Calculated properties

bare cubic TaN(100), distorted, N atom (bonded to 3 Si, and to Ta of the surface) of intact adsorbed trisilylamine, coverage 0.65 per nm² by RPBE ΔSCF on r2SCAN+rVV10 geometries (remark: not checked against measurements; the thin slab distorts; the surface is metastable, as it has a lower form; the slab is probably too thin, so it may be 0.4 eV off; at best metastable, as a reacted form is lower; a bond of the surface opens) → core-level N 1s binding-energy shift (relative to N bonded to 3 Si in gaseous SiH3(NSi2H6), after adding the adsorbate-free surface's work function) -2.15 eV
Al2O3/GaN(0001) interface, N atom (bonded to 4 Ga at 1.90 to 1.95 Å; 3.2 Å from the defect's centre; 1.7 Å into the GaN from the interface at the Ga face (0001) of GaN) at an N vacancy with added O (charge +1; 1.5 Å into the GaN from the interface at the Ga face (0001) of GaN) in a stack by HSE06 ΔSCF (remark: atoms' shifts narrowly missed their lab check; one small model of the interface; the glass has partly ordered) → core-level N 1s binding-energy shift (relative to the same atom without the defect) 0.52 eV
low-cristobalite SiO2 (101) facet terminated by single silanols at 4.9/nm², N atom (in C4H12NO3Si; bonded to 2 C and Si) of the adsorbed product of the step O-SiH2(NEt2)* + O3 → O-SiH2(NEtCHMe-OOOH)* (earlier: SiH2(NEt2)2 binds at O-H and loses NEt2 as HNEt2), adsorbate coverage of 0.61 per nm² by r2SCAN ΔSCF on r2SCAN+rVV10 geometries (remark: not checked against measurements; the product may have lower forms) → core-level N 1s binding-energy shift (relative to N bonded to 2 C and Si in gaseous SiH2(NEt2)2) 0.87 eV, initial-state part of the N 1s shift (relative to N bonded to 2 C and Si in gaseous SiH2(NEt2)2) 1.40 eV, final-state (screening) part of the N 1s shift (relative to N bonded to 2 C and Si in gaseous SiH2(NEt2)2) -0.53 eV
hydroxylated m-HfO2(-111) slab with 2.3 singly coordinated and 2.3 bridge-bonded OH groups per nm² of surface, N atom (in C7H12NOZr; bonded to 2 C and Zr, and to Hf of the surface) of the adsorbed product of the step O-Zr(C5H5)(NMe2)2* + H2O → O-Zr(C5H5)(NMe2)(OH)* + HNMe2 (earlier: ZrCp(NMe2)3 binds at O-H and loses NMe2 as HNMe2), adsorbate coverage of 0.76 per nm² by HSE06 ΔSCF on r2SCAN+rVV10 geometries (remark: not checked against measurements; the product may have lower forms) → core-level N 1s binding-energy shift (relative to N bonded to 2 C and Zr in gaseous ZrCp(NMe2)3, a mean over 3 such atoms) 0.36 eV
hydroxylated monoclinic ZrO2(-111), with 4.5 bridging OH per nm², N atom (bonded to 2 C and Hf, and to Zr of the surface; one of 2 alike) of intact adsorbed Hf(NEtMe)4, coverage 0.75 per nm² by r2SCAN ΔSCF on r2SCAN+rVV10 geometries (remark: not checked against measurements; at best metastable, as a reacted form is lower; a bond of the surface opens) → core-level N 1s binding-energy shift (relative to N bonded to 2 C and Hf in gaseous Hf(NEtMe)4) -0.62 eV, initial-state part of the N 1s shift (relative to N bonded to 2 C and Hf in gaseous Hf(NEtMe)4) 0.54 eV, final-state (screening) part of the N 1s shift (relative to N bonded to 2 C and Hf in gaseous Hf(NEtMe)4) -1.16 eV
bare Cu(111), N atom (bonded to 2 C and Si, and to Cu of the surface) of intact adsorbed SiH2(NMe2)2, coverage 1.14 per nm² by PBEsol ΔSCF on r2SCAN+rVV10 geometries (remark: not checked against measurements) → core-level N 1s binding-energy shift (relative to N bonded to 2 C and Si in gaseous SiH2(NMe2)2, after adding the adsorbate-free surface's work function) -0.21 eV
clean (10-10)-oriented AlN surface, N atom (in C8H24N4Ta; bonded to 2 C and Ta, and to Al of the surface; one of 2 alike) of reacted Ta(NMe2)5 (split into C8H24N4Ta (on Al and N) and C2H6N (on Al)), adsorbate coverage of 0.59 per nm² by r2SCAN ΔSCF on r2SCAN+rVV10 geometries (remark: not checked against measurements; other products may be lower) → core-level N 1s binding-energy shift (relative to N bonded to 2 C and Ta in gaseous Ta(NMe2)5, a mean over 5 such atoms) 1.30 eV, initial-state part of the N 1s shift (relative to N bonded to 2 C and Ta in gaseous Ta(NMe2)5, a mean over 5 such atoms) 2.16 eV, final-state (screening) part of the N 1s shift (relative to N bonded to 2 C and Ta in gaseous Ta(NMe2)5, a mean over 5 such atoms) -0.86 eV
polar-oriented GaN with Si3N4 overlayers, N atom (bonded to 4 Ga at 1.86 to 2.01 Å; 3.2 Å from the defect's centre; 6.0 Å into the GaN from the interface at the N face (000-1) of GaN) at an N vacancy (charge +3; 6.0 Å into the GaN from the interface at the N face (000-1) of GaN) in a stack by HSE06 ΔSCF (remark: atoms' shifts narrowly missed their lab check; one small model of the interface) → core-level N 1s binding-energy shift (relative to the same atom without the defect) 1.34 eV
clean (100)-oriented TiN surface, N atom (bonded to 2 C and Sn, and to Ti of the surface) of intact adsorbed Sn(NMe2)4, adsorbate coverage of 0.86 per nm² by PBEsol ΔSCF on r2SCAN+rVV10 geometries (remark: not checked against measurements; at best metastable, as a reacted form is lower) → core-level N 1s binding-energy shift (relative to N bonded to 2 C and Sn in gaseous Sn(NMe2)4, after adding the adsorbate-free surface's work function) -0.94 eV
Si3N4 on the polar faces of Al0.25Ga0.75N, N atom (bonded to 3 Si at 1.71 to 1.77 Å; 5.1 Å from the defect's centre; 3.9 Å into the amorphous Si3N4 from the interface at the metal face (0001) of Al0.25Ga0.75N) at an N vacancy (charge +1; 1.2 Å into the amorphous Si3N4 from the interface at the metal face (0001) of Al0.25Ga0.75N) in a stack by r2SCAN ΔSCF on HSE06 geometries (remark: atoms' shifts narrowly missed their lab check; one small model of the interface; includes this model's interface dipole) → core-level N 1s binding-energy shift (relative to the mean line inside the Al0.25Ga0.75N without the defect) 0.45 eV
beta-Si3N4 (0001) (clean surface), N atom (bonded to 2 C and Zr, and to Si of the surface; one of 3 alike) of intact adsorbed Zr(NMe2)4, adsorbate coverage of 0.67 per nm² by PBEsol ΔSCF on r2SCAN+rVV10 geometries (remark: not checked against measurements; the surface is metastable, as it has a lower form; partly dissociated, with a bond stretched by over 18%) → core-level N 1s binding-energy shift (relative to N bonded to 2 C and Zr in gaseous Zr(NMe2)4) 1.77 eV
h-BN, Si on the B site paired with O on the N site, at the measured lattice, charge -2, atom: N with 2 B at 1.42 to 1.43 Å and 1 Si at 1.79 Å, 1.6 Å from the defect by HSE06 ΔSCF on r2SCAN geometries (remark: such values missed their lab check) → core-level N 1s binding-energy shift (relative to the perfect crystal) -2.08 eV